Calculated properties

Compound  Symmetry  Case  Theory  Result
Zn3Ga4N6  P21/c  temperature: 300  Boltzmann equation in PET-MAD, on a structure that the potential relaxed and DFT didn't  mean lattice thermal conductivity at 300 K by the Boltzmann equation in a learned potential 23.66 W/(m K); lattice thermal conductivity in its best direction at 300 K by the Boltzmann equation in a learned potential 39.31 W/(m K); lattice thermal conductivity in its worst direction at 300 K by the Boltzmann equation in a learned potential 8.72 W/(m K); ratio of the best direction's lattice thermal conductivity to the worst's at 300 K by the Boltzmann equation in a learned potential 4.51; mean lattice thermal conductivity with one isotope of each element at 300 K by the Boltzmann equation in a learned potential 27.63 W/(m K); mean width of the phonons, as a share of their frequency, at 300 K by the Boltzmann equation in a learned potential 0.49 %
Cs4Ru(CN)6  C2/m  -  r2SCAN+rVV10  volume 24 Å³ per atom
AlSiS3  Cmc21  -  HSE06+D3  formation energy -0.9 eV per atom
ScFe3Co4(211) surface  Im-3m  -  r2SCAN meta-GGA  work function 4.1 eV
K3WN3  C2/m  -  r2SCAN meta-GGA  net magnetic moment 0.0 μB per atom
NaIn4Se5  I4/m  -  r2SCAN meta-GGA  formation energy -0.7 eV per atom
SnTa2MoSe3S3  P3m1  -  r2SCAN meta-GGA  net magnetic moment 0.0 μB per atom
DyCu2Ga3  P6/mmm  -  r2SCAN meta-GGA  phonon-limited resistivity at 300 K along the best direction in r2SCAN 16.29 μΩ cm; ratio of the highest to the lowest resistivity by direction in r2SCAN 1.09; phonon-limited resistivity at 77 K by Ziman's formula 3.40 μΩ cm; rise of the phonon-limited resistivity with temperature at 300 K in r2SCAN 0.348 % per K; Drude lifetime of the electrons at 300 K in r2SCAN 10.7 fs; plasma energy in r2SCAN 5.14 eV
Ca2AlO4  I4/mmm  -  r2SCAN meta-GGA  bulk modulus 144 GPa
Li8(NO3)6(O2)  P21/c  -  r2SCAN+rVV10  net magnetic moment 0.0 μB per atom
V2Au3N  P-3m1  -  DFT (PBEsol)  resistivity at 300 K 11 μΩ cm
PbF4 (lead tetrafluoride)  I4/mmm  -  HSE06 hybrid DFT  calculated band gap 3.7 eV
Li5PbBi5ZnCl24  I-4  -  r2SCAN+rVV10  volume 24 Å³ per atom
Cs4AgCl3  Pm-3m  temperature: 600, bands: hse06, doping: 21  Boltzmann transport at a constant relaxation time (r2SCAN's bands fitted to HSE06's, with spin-orbit coupling)  peak power factor with holes at 600 K for 10 fs 6.8 μW/(cm K²); peak power factor with holes at 600 K for 10 fs along the best axis 6.8 μW/(cm K²); ratio of the best axis's peak power factor with holes at 600 K to the worst axis's at that doping 1.0
CrTaO4  Cmmm  -  r2SCAN+U  net magnetic moment 0.0 μB per atom
normal spinel magnesium orthostannate  Fd-3m  temperature: 300  Boltzmann equation in r2SCAN  mean lattice thermal conductivity at 300 K by the Boltzmann equation in r2SCAN 27.70 W/(m K); lattice thermal conductivity in r2SCAN at 300 K in the worst direction 27.7 W/(m K); ratio of the best direction's lattice thermal conductivity to the worst's at 300 K by the Boltzmann equation in r2SCAN 1.00; mean width of the phonons, as a share of their frequency, at 300 K by the Boltzmann equation in r2SCAN 1.17 %; share of the lattice thermal conductivity that is tunnelling between modes at 300 K by the Boltzmann equation in r2SCAN 4.02 %
Ag2HgBr4 (silver tetrabromomercurate)  Cmmm  (111) surface  r2SCAN+rVV10  surface energy 0.3 J/m²
CaAg2GeTe4  I-42m  -  r2SCAN meta-GGA  net magnetic moment 0.0 μB per atom
Nb5As4Se  P-6m2  spin-orbit: if heavy  r2SCAN meta-GGA  resistivity at 300 K of a square wire 8 nm wide in r2SCAN, with any correction for spin-orbit coupling 38.1 μΩ cm
ZnTeSe2  I-43m  -  r2SCAN meta-GGA  density 4.68 g/cm³; energy above competing phases 110 meV/atom; cohesive energy 2.52 eV/atom
Si2TeS  Cc  temperature: 900, bands: hse06, carriers: holes, doping: 19  AMSET without the carriers' screening of phonons (r2SCAN's bands fitted to HSE06's, with spin-orbit coupling)  mobility of holes at 900 K by AMSET 10 cm²/(V s); mobility of holes at 900 K by AMSET along the second-best axis 6 cm²/(V s); share of polar phonons in the pure crystal's scattering of holes at 900 K 91 %; rate at which polar phonons scatter holes in the pure crystal at 900 K 180.8 per ps; mobility with 10¹⁹ holes per cm³ at 900 K by AMSET 9 cm²/(V s); conductivity with 10¹⁹ holes per cm³ at 900 K by AMSET 14 S/cm
ζ-Ti4N3  -  -  r2SCAN meta-GGA  formation energy -1.7 eV per atom
LiMgZr4N6  Pmmm  -  r2SCAN meta-GGA  net magnetic moment 0.0 μB per atom
AuAlS2  I-42d  -  r2SCAN meta-GGA  formation energy -0.7 eV per atom